Crystal & Space group & System & experimental value & Theory & Remark & Result \\
\hline
tetragonal Ba$_{2}$ZrO$_{4}$(110)/orthorhombic AlGaN$_{2}$(100) [wurtzite (11-20)] interface & - & - & - & r2SCAN+rVV10 & - & interfacial work of separation 1.95 J/m^2; minimum interfacial distance 1.77 Å; interface dipole potential -1.30 eV \\
fcc Rh(110)/hexagonal WC(10$\bar{1}$0) interface & - & - & - & r2SCAN+rVV10 & - & interfacial work of separation 4.67 J/m^2; minimum interfacial distance 1.95 Å; contact potential difference -0.798 eV \\
cubic Xe(111)/hexagonal CuAlO$_{2}$(10$\bar{1}$0) interface & - & - & - & r2SCAN+rVV10 & - & interfacial work of separation 0.204 J/m^2; minimum interfacial distance 3.42 Å; interface dipole potential -0.187 eV \\
Fm-3m ScSe(100) on Pm-3m NdHg(110), fit 4 & - & - & - & r2SCAN+rVV10 & - & interfacial work of separation 1.24 J/m^2; minimum interfacial distance 2.99 Å; contact potential difference -0.571 eV \\
cubic CdTe(110)/chalcopyrite ZnSnSb$_{2}$(110) interface & - & - & - & r2SCAN+rVV10 & - & interfacial work of separation 0.964 J/m^2; minimum interfacial distance 2.65 Å; interface dipole potential -0.0201 eV \\
Be1 Ga2 P4 Sn1 & I$\bar{4}$2m & - & - & r2SCAN & - & formation energy from the elements -0.41 eV atom⁻¹ \\
SiO$_{2}$(001) (P4$_{1}$2$_{1}$2)/tetragonal Sr$_{4}$As$_{2}$O(001) interface & - & - & - & r2SCAN+rVV10 & - & interfacial work of separation 2.91 J/m^2; minimum interfacial distance 2.27 Å; interface dipole potential 2.07 eV \\
Fm-3m Al(111) on P-6m2 GaSe(0001) & - & - & - & r2SCAN+rVV10 & - & minimum interfacial distance 3.25 Å; interface dipole potential -0.0218 eV \\
Al1 Cu1 S7 Si2 Sr1(10$\bar{1}$0) & P3$_{1}$ & - & - & r2SCAN & may be polar & E$_{surf}$ 0.48 J/m^2 \\
antifluorite Mg$_{2}$Si(111)/cubic Ge(111) interface & - & - & - & r2SCAN+rVV10 & - & interfacial work of separation 1.20 J/m^2; minimum interfacial distance 2.62 Å; interface dipole potential -1.69 eV \\
Al1 N11 Na4 O1 Si7 & P3$_{1}$ & - & - & r2SCAN & - & volume per atom 10.6 Å3/atom \\
P42/nmc ZrO2(001) on P21/c Ca3WO6(001) & - & - & - & r2SCAN+rVV10 & - & interfacial work of separation 1.88 J/m^2; minimum interfacial distance 2.03 Å; interface dipole potential 1.92 eV \\
rhombohedral Al$_{2}$O$_{3}$(0001)/cubic Mg$_{2}$Sn(111) interface & - & - & - & r2SCAN+rVV10 & - & interfacial work of separation 2.12 J/m^2; minimum interfacial distance 2.22 Å; interface dipole potential -0.668 eV \\
Cu1 La1 O3 & R$\bar{3}$c & partner: Au(111) & - & a learned potential, on a structure that it relaxed and DFT didn't & - & W$_{ad}$ on Au(111) (MLIP energies and geometry, not DFT-relaxed) 1.37 J/m^2; wetting ratio with Au(111) from a machine-learned potential (structure relaxed with that potential, not with DFT) 0.49; interface energy with Au(111) from a machine-learned potential (structure relaxed with that potential, not DFT) 1.28 J/m^2 \\
1T'-MoTe$_{2}$(001)/antifluorite Na$_{2}$Te(110) interface & - & - & - & r2SCAN+rVV10 & this method failed a lab check: work of separation & interfacial work of separation 0.251 J/m^2 \\
Al1 O1 Sc2 & P6$_{3}$/mmc & - & - & r2SCAN & - & net magnetization 0.00 Bohr magnetons per atom \\
tetragonal BaWO$_{4}$(101) with a hexagonal Ru(0001) overlayer & - & - & - & r2SCAN+rVV10 with HSE06 band edges & this method failed a lab check: a barrier's change between two metals on one substrate & electron injection barrier 1.57 eV; hole injection barrier 4.65 eV \\
cubic NaBr(110)/cubic InAs(110) interface, fit 3 & - & - & - & r2SCAN+rVV10 & - & interfacial work of separation 0.621 J/m^2; minimum interfacial distance 2.85 Å; interface dipole potential -0.896 eV \\
cubic KMgF$_{3}$(110)/orthorhombic SrSnO$_{3}$(001) interface, fit 3 & - & - & - & r2SCAN+rVV10 & - & interfacial work of separation 2.19 J/m^2; minimum interfacial distance 1.99 Å; interface dipole potential -0.176 eV \\
interface of Si with Ge on Ge$_{0.99}$Sn$_{0.01}$(001) & - & - & the interface of Ge with Si: valence band offset 0.17 eV (in size, strained Si on Ge(001), calculated deformation potentials used, core-level photoemission); the interface of Si with Ge: conduction band offset 0.26 eV (in size, capacitance-voltage) & HSE06 + spin-orbit coupling & - & CBO (second layer relative to the first layer) 0.772 eV; VBO (first layer relative to the second layer) -0.514 eV; computed E$_{g}$(first layer) 0.442 eV; computed E$_{g}$(second layer) 0.700 eV \\
fluorite CaF$_{2}$(110)/tetragonal K$_{2}$MgH$_{4}$(001) interface, fit 2 & - & - & - & r2SCAN+rVV10 & - & interfacial work of separation 0.310 J/m^2; minimum interfacial distance 2.53 Å; interface dipole potential 0.0415 eV \\
R-3c GaBO3(10-11) on P42/ncm AuBr(001) & - & - & - & r2SCAN+rVV10 with HSE06 band edges & - & VBO (film relative to the substrate) -2.79 eV; CBO (film relative to the substrate) 1.02 eV \\
Fm-3m CaS(100) on R-3m RbTmS2(0001) & - & - & - & r2SCAN+rVV10 with HSE06 band edges & 4f levels left out & VBO (film relative to the substrate) -2.99 eV; CBO (film relative to the substrate) -2.78 eV \\
P4/nmm PbBrF(001) on P4/nmm PrOBr(001) & - & - & - & r2SCAN+rVV10 with HSE06 band edges & 4f levels left out & VBO (film relative to the substrate) -0.0135 eV; CBO (film relative to the substrate) -2.13 eV \\
orthorhombic MgTe$_{2}$O$_{5}$(010)/rhombohedral RbErS$_{2}$(0001) interface & - & - & - & r2SCAN+rVV10 & - & interfacial work of separation 0.217 J/m^2; minimum interfacial distance 2.90 Å; interface dipole potential 1.74 eV \\
Pm-3n Nb3Te(100) on P4/nmm WO3(001) & - & - & - & r2SCAN+rVV10 & - & minimum interfacial distance 2.13 Å; interface dipole potential -2.19 eV \\
Sc on ZnS(110) & - & - & - & r2SCAN & - & interface energy -2.88 J/m^2 \\
P1 Pd4(010) & Cmmm & - & - & r2SCAN & - & work function 4.98 eV \\
interface of In$_{0.25}$Ga$_{0.75}$As$_{0.1875}$Sb$_{0.8125}$ with AlAs$_{1-x}$Sb$_{x}$ (x = 0.875) on GaSb(001) & - & - & - & HSE06 + spin-orbit coupling & - & CBO (second layer relative to the first layer) 0.727 eV; VBO (first layer relative to the second layer) 0.446 eV; computed E$_{g}$(first layer) 0.335 eV; computed E$_{g}$(second layer) 1.51 eV \\
hexagonal Zr(10$\bar{1}$0)/hexagonal GaN(10$\bar{1}$0) interface & - & - & - & r2SCAN+rVV10 & this method failed a lab check: work of separation & interfacial work of separation 3.97 J/m^2 \\
film of orthorhombic CaH$_{2}$(011) on rhombohedral LaCuO$_{2}$(01$\bar{1}$2) & - & - & - & r2SCAN+rVV10 with HSE06 band edges & - & VBO (film relative to the substrate) 0.227 eV; CBO (film relative to the substrate) 0.540 eV \\
film of tetragonal PrOI(001) on tetragonal Pb$_{2}$ZrTiO$_{6}$(110) [perovskite (100)] & - & - & - & r2SCAN+rVV10 with HSE06 band edges & 4f levels left out & VBO (film relative to the substrate) -1.56 eV \\